First-principles data

With CCSD(T)-corrected RPA+rSE//r2SCAN+rVV10, we obtain for SiCl4 adsorbed on amorphous SiO2 (OSiMe3: 2.1 nm⁻², OH: 2.1 nm⁻²) (associative (non-dissociative) adsorption at 0.69 nm⁻²) (remark: not checked against measurements; one small patch, and a learned potential made the glass) an adsorption energy (negative if bound) of -0.44 eV.